| Crystal | Space group | Case | Method | Volume [Å³ per atom] |
|---|---|---|---|---|
| ZnMg<sub>3</sub>O<sub>4</sub> | No. 187 | +1% [11-20] uniaxial strain | r2SCAN | 11.1 |